Simulation summary

[r²SCAN on r²SCAN+rVV10 geometries] amorphous SiO2 with 4.1 OH per nm², O atom (in a molecule with no bond to the surface; bonded to C and Si) of intact adsorbed Si(nPr)(OMe)3, coverage 0.69 per nm² (remark: one small patch, and a learned potential made the glass; the surface is metastable, as it has a lower form): Bader charge of O (ground state) = -1.39 e, Bader charge of O (with the core hole, counting its charge) = -0.77 e, adsorbate's gain of Bader electrons with the core hole (which overstates the charge transfer) = 0.06